Simulation summary

We ran PBEsol on rescaled r2SCAN geometries on Br at a vacancy trap on the Co sublattice of cobalt monoaluminide (Pm-3m) (remark: not checked against measurements; run without spin, though r2SCAN would give the crystal moments; the small cell strains the interstitial, raising its energy) and found that its common logarithm of the vacancy content per matrix atom that puts half of the Br in Br–vacancy complexes at 100 °C is -69.6, its common logarithm of the vacancy content per matrix atom that puts half of the Br in Br–vacancy complexes at 400 °C is -38.6 and its common logarithm of the vacancy content per matrix atom that puts half of the Br in Br–vacancy complexes at 800 °C is -24.2.
We ran RPBE on rescaled r2SCAN geometries on Br at a vacancy trap on the Rh sublattice of rhodium aluminide (Pm-3m) (remark: not checked against measurements; the small cell strains the interstitial, raising its energy) and found that its common logarithm of the vacancy content per matrix atom that puts half of the Br in Br–vacancy complexes at 100 °C is -65.4, its common logarithm of the vacancy content per matrix atom that puts half of the Br in Br–vacancy complexes at 400 °C is -36.3 and its common logarithm of the vacancy content per matrix atom that puts half of the Br in Br–vacancy complexes at 800 °C is -22.9.